Simulation summary

Formula	Space group	System	Theory	Wavenumber of the lowest-lying optical phonon at the Brillouin zone centre (negative if imaginary) [1/cm]
monoclinic V₂PdAsTe	P2₁/m	-	SevenNet-0 (machine-learned potential)	59.51
Lu2AsTe	P63/mmc	-	r²SCAN	56.16
HfPd2In	P4/mmm	+1.5% uniaxial strain along [100]	r²SCAN	82.33
Y3Co4As4	Immm	-	PET-OMat-S (machine-learned potential)	55.70